First-principles data

r2SCAN meta-GGA predicts that Li3Pu2Rh4 in I4/mmm has a largest {hkl} Wulff area fraction of 53 %, a Wulff shape flatness of 2.25, an elongation of the crystal's equilibrium form of 1 and an energy of formation of a 5 nm nanocrystal of -0.227 eV per atom.